Calculated properties

According to HSE06 hybrid DFT, MgCa4SrO6 [#12] has a volume per atom of 13.7 Å³ per atom.